Simulation summary

| formula | symmetry | system | method | remark | result |
|---|---|---|---|---|---|
| AlFe2B2 | P4/mbm, no. 127 | Pb_Al defect, on 1 of 6 sublattice sites | r2SCAN | - | lattice constant a 5.625 Å; lattice constant c 2.902 Å; mean distance from the doped site to its 14 nearest neighbours 2.603 Å; change in volume per atom 4.348 % |
| NiPd2Sc3 | P4/mmm, no. 123 | - | LDA | - | density of states within about 0.4 eV of the Fermi level 0.729 states/eV per atom |
| TaZr2Ge2 | P4/mbm, no. 127 | - | N12 | doubtful: it includes the strain energy of another functional's geometry | formation energy -0.88 eV per atom |
| BaZnPb | P63/mmc | Mg substituting for Zn, 1 in 8 | optB88-vdW | doubtful: it includes the strain energy of another functional's geometry | substitution energy 0.05 eV |
| CrZrTaC3 | Imm2 | (010) surface, 8.9 Å film | r2SCAN+rVV10 | - | magnetic moment 0.39 μB per atom |
| Ni2RhTe6 | P-31m, no. 162 | (10-10) facet, slab thickness = 5.8 Å | PBEsol+DMFT | - | largest lasting moment of a d shell in the paramagnet 0.133 μB; largest instantaneous moment of a d shell 1.149 μB; mass enhancement of the quasiparticles 1.196 |
| ScCu4Ga3O8 | P2/m | Cd substituting for Ga (site 3 of 3), 1 in 6 | PET-OMat-S (machine-learned potential) | - | substitution energy 2.59 eV |
| Ir3MgSr2Sb4 | P-4m2, no. 115 | neutral V_Sr defect, 30 atoms/cell | PBEsol | - | density of states within about 0.4 eV of the Fermi level 0.571 states/eV per atom |
| CuMgBa | P4/nmm, no. 129 | - | vdW-DF-C09 | doubtful: it includes the strain energy of another functional's geometry | formation energy 0.01 eV per atom |
| GaZnSc2 | P4/mmm, no. 123 | Li_Ga defect, on 1 of 8 sublattice sites | r2SCAN | - | density of states within about 0.4 eV of the Fermi level 0.628 states/eV per atom |
| InPu | P4/mmm, no. 123 | (110) facet, slab thickness = 11.0 Å | LDA | - | magnetic moment 2.76 μB per atom |
| CuAl2-type FeGe2 | - | Sc_Ge defect, on 1 of 16 sublattice sites | HSE06 | doubtful: it includes the strain energy of another functional's geometry | substitution energy -1.26 eV |
| ScI3 | - | Ti substituting for Sc in a sheet, 1 in 8 | r2SCAN | - | net spin moment of the cell 1 μB; largest spin moment on one atom 0.978 μB |
| ordered CdS0.5Se0.5 | Pmmn, no. 59 | neutral Se_S defect, 32 atoms/cell | HSE06 | - | computed widest gap near the Fermi level 0.570 eV; computed gap between filled and empty levels 0.570 eV |
| TiGaCr3Se8 | R3m, no. 160 | neutral Ti_Cr defect, 26 atoms/cell | PBEsol+DMFT | - | largest lasting moment of a d shell in the paramagnet 3.197 μB; largest instantaneous moment of a d shell 3.415 μB |
| Sc4As3Se | Cmmm, no. 65 | neutral V_Se defect, 32 atoms/cell | r2SCAN | - | mean outward shift of the defect site's first shell of neighbours 0.014 Å; largest shift of a host atom 0.017 Å |